Crystal, Case, Method, Remark, Result
pristine AlN (10-10) facet, "surface Al atom (bonded to H and 3 N; 0.1 Å above the adsorbate-free surface's top heavy atom; one of 2 alike) beside reacted Si2H6 (split into H4Si2 (on N) and 2 × H (on Al)), coverage 1.08 per nm²", r²SCAN ΔSCF on r²SCAN+rVV10 geometries, "its lab check passed, but had no case like this; its calibration, in a metal, may not carry over; other products may be lower", "Al 2p3/2 binding energy (referenced to the vacuum level of the adsorbate-free surface, calibrated to one measured line) 77.87 eV"
silicon (100) surface in the 2×1 reconstruction with one bromine atom bonded to each dimer atom, "Al atom (in C2H6Al; bonded to 2 C, and to Br of the surface) of reacted AlMe3 (split into C2H6AlBr (with Br from the slab, with no bond to the surface) and CH3 (on Si)), coverage 0.85 per nm²", PBEsol ΔSCF on r²SCAN+rVV10 geometries, "its lab check passed, but had no case like this; its calibration, in a metal, may not carry over; other products may be lower", "Al 2p3/2 binding energy (referenced to the vacuum level of the adsorbate-free surface, calibrated to one measured line) 79.03 eV"
pristine aluminum (111) substrate, "surface Al atom (bonded to 2 Al, and to 2 F and N of the adsorbate; 1.4 Å above the adsorbate-free surface's top heavy atom) beside reacted NF3 (split into N (on Al) and 3 × F (on Al)), coverage 0.91 per nm²", PBEsol ΔSCF on r²SCAN+rVV10 geometries, "its lab check passed, but had no case like this; other products may be lower", "Al 2p3/2 binding energy (referenced to the Fermi level, calibrated to one measured line) 73.68 eV; Al 2p3/2 CLS relative to the substrate component 1.03 eV"
"Si0.5Ge0.5(100)-(2×1), with one Cl on each dimer atom", "Al atom (in C2H6Al; bonded to 2 C, and to 2 Cl of the surface) of reacted AlMe3 (split into C2H6AlCl (with Cl from the slab, on Cl) and CH3 (on Si)), coverage 0.82 per nm²", PBEsol ΔSCF on r²SCAN+rVV10 geometries, "its lab check passed, but had no case like this; one random arrangement of the alloy; its calibration, in a metal, may not carry over; other products may be lower", "Al 2p3/2 binding energy (referenced to the vacuum level of the adsorbate-free surface, calibrated to one measured line) 78.77 eV"